Computed values

V2Pd5 (space group C2/c), (001) slab, 10.5 Å slab by DFT-HSE06 (remark: doubtful: it includes the strain energy of another functional's geometry) → surface energy per unit area 1.6 J/m²
WRu2 (space group I41/amd), (001) slab, 5.9 Å slab by WC (remark: doubtful: it includes the strain energy of another functional's geometry) → surface energy per unit area 3.7 J/m²
Ti5C4O (space group Immm), (001) slab, 22.8 Å slab by SevenNet-l3i5 (machine-learned potential) → surface energy per unit area 3.2 J/m²
delafossite ScCuO2 (space group R-3m), (11-20) slab, 6.4 Å slab by DFT (LDA) (remark: doubtful: it includes the strain energy of another functional's geometry) → surface energy per unit area 1.3 J/m²
KNaCdSnS4 (space group I-4), (100) slab, 7.0 Å slab by DFT-PBEsol → surface energy per unit area 0.3 J/m²
Fe2ZnAl (space group I-4m2), (100) slab, 3.6 Å slab by PBEsol+SOC (remark: doubtful: it includes the strain energy of another functional's geometry) → surface energy per unit area 1.9 J/m²
BaCaCdAs2 (space group Cmc21), (100) slab, 4.4 Å slab by DFT-PBEsol → surface energy per unit area 0.8 J/m²
La5FeAg2 (space group Pbam), (100) surface, 9.1 Å film by PET-OMat-S (machine-learned potential) → surface energy per unit area 0.4 J/m²
CoGa2 (space group Fddd), (010) slab, 4.3 Å slab by optPBE-vdW (remark: doubtful: it includes the strain energy of another functional's geometry) → surface energy per unit area 1.3 J/m²
In2AlNP2 (space group Imm2), (010) slab, 7.9 Å slab by SevenNet-0 (machine-learned potential) → surface energy per unit area 0.5 J/m²
AgCu5 (space group Cmmm), (010) surface, 5.5 Å film by DFT (LDA) (remark: doubtful: it includes the strain energy of another functional's geometry) → surface energy per unit area 2.4 J/m²
TlCoBiCl6 (space group P312), (11-20) slab, 6.7 Å slab by DFT-PBEsol → surface energy per unit area 0.1 J/m²